Simulation summary

Q: What does ωB97M-V/SMD//B3LYP-D4 give for the intermediate in the aqueous cleavage of the Si-H bond of SiH(SiH3)(OH)-H (a cluster model of silicon) by HF (3 further explicit waters, etchant at 1 mol/L, associative path; at this point: adduct)?
A: The Si-H WBO (bond to leaving group) is 0.90, the partial charge on the central Si from IAO population analysis is 0.93 e, the leaving H atom charge (IAO) is -0.20 e and the Wiberg bond index of the newly formed Si–F bond is 0.41.

Task: estimate the ωB97M-V/SMD//B3LYP-D4 result for the first intermediate in the aqueous cleavage of the Si-H bond of Si(OH)-H on an edge of a ten-atom cage cut from silicon and capped with H, as on a (100) face (a cluster model of silicon) by water (helped by NH3) (3 further explicit waters, etchant at 1 mol/L, associative path; at this point: adduct).
Answer: Si-H WBO (bond to leaving group) 0.85, partial charge on the central Si from IAO population analysis 0.98 e and leaving H atom charge (IAO) -0.19 e

Task: estimate the ωB97M-V/SMD//B3LYP-D4 result for the second transition state in the aqueous oxidation of the Si-H bond of Si(SiH3)(OH)2-H (a cluster model of silicon) by ClO⁻ (3 further explicit waters, etchant at 1 mol/L, multistep oxidation; at this point: H-O forms, Si-H breaks and O-Cl breaks).
Answer: Si-H WBO (bond to leaving group) 0.60, partial charge on the central Si from IAO population analysis 1.28 e and leaving H atom charge (IAO) -0.20 e

Task: estimate the ωB97M-V/SMD//B3LYP-D4 result for the first transition state in the aqueous cleavage of the Si-H bond of Si(OH)-H on an edge of a ten-atom cage cut from silicon and capped with H, as on a (100) face (a cluster model of silicon) by F⁻ with NH4⁺ (3 further explicit waters, etchant at 1 mol/L, its parts already together, associative path; at this point: Si-F forms) (remark: the vibrations don't confirm a saddle).
Answer: Si-H WBO (bond to leaving group) 0.93, partial charge on the central Si from IAO population analysis 0.72 e, leaving H atom charge (IAO) -0.13 e and Wiberg bond order (WBO) of the forming silicon–fluorine bond 0.13

Task: estimate the ωB97M-V/SMD//B3LYP-D4 result for the second transition state in the aqueous oxidation of the Si-H bond of Si(CH3)3-H (a cluster model of hydrogen-rich SiC or SiCO) by HO2⁻ (3 further explicit waters, etchant at 1 mol/L, multistep oxidation; at this point: Si-H breaks).
Answer: Si-H WBO (bond to leaving group) 0.23, partial charge on the central Si from IAO population analysis 1.45 e and leaving H atom charge (IAO) -0.55 e

Q: What does ωB97M-V/SMD//B3LYP-D4 give for the first transition state in the aqueous cleavage of the Si-H bond of SiH(GeH3)(OH)-H (a cluster model of SiGe) by HF2⁻ (3 further explicit waters, etchant at 1 mol/L, associative path; at this point: Si-F forms)?
A: The Si-H WBO (bond to leaving group) is 0.90, the partial charge on the central Si from IAO population analysis is 0.92 e, the leaving H atom charge (IAO) is -0.17 e and the Wiberg bond order (WBO) of the forming silicon–fluorine bond is 0.15.

Q: What does ωB97M-V/SMD//B3LYP-D4 give for the intermediate in the aqueous cleavage of the Si-H bond of Si(SiH3)3-H (a cluster model of silicon) by F⁻ (2 further explicit waters, etchant at 1 mol/L, associative path; at this point: adduct)?
A: The Si-H WBO (bond to leaving group) is 0.74, the partial charge on the central Si from IAO population analysis is 0.25 e, the leaving H atom charge (IAO) is -0.28 e and the Wiberg bond index of the newly formed Si–F bond is 0.25.

Q: What does ωB97M-V/SMD//B3LYP-D4 give for the first transition state in the aqueous cleavage of the Si-H bond of SiH2(CH3)-H (a cluster model of hydrogen-rich SiC or SiCO) by HF2⁻ (3 further explicit waters, etchant at 1 mol/L, associative path; at this point: Si-F forms)?
A: The Si-H WBO (bond to leaving group) is 0.81, the partial charge on the central Si from IAO population analysis is 0.84 e, the leaving H atom charge (IAO) is -0.27 e and the Wiberg bond order (WBO) of the forming silicon–fluorine bond is 0.17.

Q: What does ωB97M-V/SMD//B3LYP-D4 give for the first transition state in the aqueous cleavage of the Si-H bond of Si(GeH3)3-H (a cluster model of SiGe) by F⁻ with NH4⁺ (3 further explicit waters, etchant at 1 mol/L, its parts already together, associative path; at this point: Si-F forms)?
A: The Si-H WBO (bond to leaving group) is 0.82, the partial charge on the central Si from IAO population analysis is 0.26 e, the leaving H atom charge (IAO) is -0.23 e and the Wiberg bond order (WBO) of the forming silicon–fluorine bond is 0.14.